Calculated properties

harmonic transition-state theory on r2SCAN+rVV10//rev-vdW-DF2 gives the reaction Al(EtCp)I* → AlI* + (EtCp)* on Al-terminated NiAl(100) (remark: the same calculation in rev-vdW-DF2 missed its lab check on barriers; the barrier may be far too high, as the path may not begin at the reactant's lowest pose) a log10 of the backward rate constant in s⁻¹ (300 °C, per site at unit coverages) of 0.1.
harmonic transition-state theory on r2SCAN+rVV10//rev-vdW-DF2 gives the reaction SiHCl3* → SiCl3* + H* on Ru/Si-terminated CsCl-type RuSi(110) precovered with 14.4 Si per nm² (0.97 nm² cell) (remark: the same calculation in rev-vdW-DF2 missed its lab check on clean surfaces' barriers; the surface itself rearranges) a log10 of the backward rate constant in s⁻¹ (300 °C, per site at unit coverages) of 1.0.
harmonic transition-state theory on r2SCAN+rVV10//rev-vdW-DF2 gives the Pt(CH3)2(CO)2 + H → Pt(CH3)(CO)2 + CH4 reaction with all species adsorbed on Pt(111) (remark: the same calculation in rev-vdW-DF2 missed its lab check on barriers; a ligand is bound by another atom than usual) a log10 of the backward rate constant in s⁻¹ (300 °C, per site at unit coverages) of 2.9.
harmonic transition-state theory on optB88-vdW//rev-vdW-DF2 gives the reaction H2* → 2 H* on Si-terminated tetragonal WSi2(112) precovered with 8.0 Cl per nm² (1.24 nm² cell) (remark: the same calculation in rev-vdW-DF2 missed its lab check on clean surfaces' barriers; the surface itself rearranges; the layer rearranges into a lower form than its reference; the layer has a lower arrangement that the search missed; may include a further rebuilding of the surface; the products may have a lower form, or attract; the saddle is mainly another motion than the bond's breaking) a log10 of the backward rate constant in s⁻¹ (300 °C, per site at unit coverages) of 10.5.
harmonic transition-state theory on RPBE//rev-vdW-DF2 gives the dissociation step N2H4(ad) → 2 NH2(ad) on Mo(110) initially covered with 2.3 × 10¹⁴ acac per cm² (1.75 nm² cell, acac: acetylacetonate) (remark: the layer rearranges into a lower form than its reference; the layer has a lower arrangement that the search missed) a log10 of the backward rate constant in s⁻¹ (300 °C, per site at unit coverages) of -11.2.
harmonic transition-state theory on optB88-vdW//rev-vdW-DF2 gives the reaction Ir(cyclo[CCH2CH2CHCHCH2CH2CH])(Cp)* → Ir(Cp)* + cyclo[CCH2CH2CHCHCH2CH2CH]* on Ir(100) (remark: the same calculation in rev-vdW-DF2 missed its lab check on barriers; the saddle is mainly another motion than the bond's breaking; further bonds break past the saddle) a log10 of the backward rate constant in s⁻¹ (300 °C, per site at unit coverages) of 2.0.
harmonic transition-state theory on RPBE//rev-vdW-DF2 gives the bond-breaking step CH3CH2OH* → CH3CH2O* + hydrogen adatom on ruthenium (0001) with a preadsorbed C2H5 density of 4.9 nm⁻² (1.02 nm² cell) (remark: the layer has a lower arrangement that the search missed; the layer rearranges into a lower form than its reference; the search may have missed a lower arrangement of the layer) a log10 of the backward rate constant in s⁻¹ (300 °C, per site at unit coverages) of 6.9.
harmonic transition-state theory on rev-vdW-DF2 gives CH2N* → HCN* + H* on Si-terminated Mo3Si(110) with 17.7 Si/nm² preadsorbed (1.35 nm² cell) (remark: this method missed its lab check on clean surfaces' barriers; the surface itself rearranges; the layer rearranges into a lower form than its reference; the search may have missed a lower arrangement of the layer) a log10 of the backward rate constant in s⁻¹ (300 °C, per site at unit coverages) of 5.1.
harmonic transition-state theory on rev-vdW-DF2 predicts that the reaction CH3C* → CH2C* + H* on Si/Ti-terminated Ti5Si3(0001) (remark: this method missed its lab check on barriers; the program warned about an electronic state; an adsorbed atom has sunk below the surface; the barrier may be too low, as DFT didn't follow the whole path) has a log10 of the backward rate constant in s⁻¹ (300 °C, per site at unit coverages) of -2.2.
harmonic transition-state theory on rev-vdW-DF2 predicts that the MoSi2(10-11) surface reaction SiFI3* → SiI3* + F* (hexagonal crystal structure, Si-terminated slab) (remark: this method missed its lab check on barriers; the surface itself rearranges; an adsorbate has partly split) has a log10 of the backward rate constant in s⁻¹ (300 °C, per site at unit coverages) of -4.8.
harmonic transition-state theory on RPBE//rev-vdW-DF2 gives the reaction Al(C2H5)* + H* → Al* + C2H6* on Al/Cu-terminated η2-CuAl(001) (axes b < c < a) a log10 of the backward rate constant in s⁻¹ (300 °C, per site at unit coverages) of -0.5.
harmonic transition-state theory on rev-vdW-DF2 gives Mo(NH3)I4* dissociation to Mo(NH3)I3* and I* on the Mo/N termination of β-Mo2N(001) (remark: this method missed its lab check on barriers; close to its periodic image, so may depend on the cell's size; no saddle, as the path falls straight to the products; a reactant or product has no intact minimum; further bonds break past the saddle) a log10 of the backward rate constant in s⁻¹ (300 °C, per site at unit coverages) of 12.1.